DFT results

crystal, space group, case, theory, remark, E_f [eV/atom], expt.
Mg2Al, Pnma, -, SevenNet-l3i5 (machine-learned potential), -, 0.03, -
Ba3Fe2SnO9, P-3m1, -, HSE06, doubtful: it includes the strain energy of another functional's geometry, -2.04, -
zinc germanium diphosphide (ZnGeP2), R3m, -, PBEsol, -, -0.13, ZnGeP2 (I-42d): formation enthalpy = -96.7 kJ/mol
Ta6FeAl2, P-62m, -, revTPSS, doubtful: it includes the strain energy of another functional's geometry, -0.15, -
CoCuAl2, P4/mmm, -, PET-OMat-S (machine-learned potential), -, -0.41, -
Cd2SnSe3S, Cm, Cm order with 50% unlike pairs, r2SCAN, -, -0.55, -
Sc6RuSe2, P-62m, -, HSE06, doubtful: it includes the strain energy of another functional's geometry, -0.94, -
WMn2Zn, P4/mmm, -, r²SCAN-L, doubtful, 0.06, -
WCo4Ga3, P4/mmm, -, PBEsol, -, -0.25, -
Sc2SbS, R-3m, -, r2SCAN, -, -1.58, -
SrCuSn2Ge, I4mm, -, optB88-vdW, doubtful: it includes the strain energy of another functional's geometry, -0.34, -
ZrRh4Au4, I4/mmm, -, LDA, doubtful: it includes the strain energy of another functional's geometry, -0.18, -